{"formula": "ordered Ti2Ta0.5Nb0.5Mo3", "sg": "Cm", "xc": "PET-OMat-S (machine-learned potential)", "shear modulus (Hill average) [GPa]": 48.68, "Young's modulus (Hill average) [GPa]": 134.2, "highest zone-centre vibration of the computed cell [cm⁻¹]": 266.8, "energy of mixing from Ti2NbMo3 and Ti2TaMo3 in the Amm2 structure [meV/atom]": 0.167, "Poisson's ratio (Hill average)": 0.378, "longitudinal speed of sound in a polycrystal [km/s]": 5.306}
{"formula": "LiCd2InTe2Se2", "sg": "Fmm2", "xc": "PET-MAD-S 1.6+D3(BJ) (machine-learned potential)", "shear modulus (Hill average) [GPa]": 14.34, "Young's modulus (Hill average) [GPa]": 38.07, "highest zone-centre vibration of the computed cell [cm⁻¹]": 339.3, "energy of mixing from LiCd2InTe4 and LiCd2InSe4 in the I-42m structure [meV/atom]": 12.41, "Poisson's ratio (Hill average)": 0.327, "longitudinal speed of sound in a polycrystal [km/s]": 3.258}
{"formula": "CoBi2O6", "sg": "P-31m", "xc": "HSE06", "shear modulus (Hill average) [GPa]": 45.62, "Young's modulus (Hill average) [GPa]": 121.5, "elastic constant C11 [GPa]": 240.4, "elastic constant C12 [GPa]": 145.5, "elastic constant C13 [GPa]": 68.97, "elastic constant C33 [GPa]": 130.8}
{"formula": "WRuIrCu", "sg": "Pmmm", "xc": "SevenNet-0 (machine-learned potential)", "shear modulus (Hill average) [GPa]": 71.78, "Young's modulus (Hill average) [GPa]": 199.8, "Poisson's ratio (Hill average)": 0.392, "longitudinal speed of sound in a polycrystal [km/s]": 5.054, "transverse speed of sound in a polycrystal [km/s]": 2.133, "elastic Debye temperature [K]": 296.3}